HSE06 on r2SCAN geometries predicts that an O atom (bonded to 1 In, 1 Ga and 1 Zn; 3.40 Å from the defect) at interstitial H (charge +1; as a hydroxyl; nearest metals Zn at 2.5 Å, In at 2.6 Å, Zn at 2.6 Å, Ga at 2.7 Å and Zn at 2.9 Å) in a-InGaZnO₄ (low density, 5.53 g/cc) (remark: such values missed their lab check; a learned potential made the glass; the structure isn't a minimum in HSE06; includes a lasting rearrangement of the glass) has an oxygen-17 quadrupolar coupling C_Q of 5.72 MHz.
LAK on r2SCAN geometries predicts that an O atom (bonded to 2 In and 1 Ga; 2.99 Å from the defect) at interstitial H (charge -1; as H on metal; nearest metals Ga at 1.6 Å, Ga at 2.1 Å, Ga at 3.1 Å, In at 3.2 Å and In at 3.2 Å) in amorphous oxide with a metal composition of In:Ga:Zn = 3:1:1 (remark: such values missed their lab check; a learned potential made the glass; usually not the lowest form at this charge) has an oxygen-17 quadrupolar coupling C_Q of 5.16 MHz.
LAK on r2SCAN geometries predicts that an O atom (bonded to 3 In and 1 Zn; 3.86 Å from the defect) at interstitial H (charge -1; as a hydroxyl; nearest metals Ga at 2.4 Å, In at 2.4 Å, Zn at 2.5 Å, Zn at 2.7 Å and In at 3.1 Å) in amorphous oxide with a metal composition of In:Ga:Zn = 2:2:1 (remark: such values missed their lab check; a learned potential made the glass; metals trap two of the electrons, and in HSE06 such forms are almost never as stable as charge +1; includes a lasting rearrangement of the glass) has an oxygen-17 quadrupolar coupling C_Q of 1.82 MHz.
r2SCAN meta-GGA gives an O atom (bonded to 3 In and 1 Zn; 2.47 Å from the defect) at interstitial H (charge -1; as a hydroxyl; nearest metals Zn at 2.4 Å, In at 2.5 Å, Zn at 2.6 Å, In at 2.6 Å and Zn at 2.8 Å) in amorphous In-Zn oxide (In:Zn = 1:3) (remark: such values missed their lab check; a learned potential made the glass; metals trap two of the electrons, and in HSE06 such forms are almost never as stable as charge +1; includes a lasting rearrangement of the glass) an oxygen-17 quadrupolar coupling C_Q of 1.16 MHz and an asymmetry ηQ of the quadrupole coupling tensor of 0.70.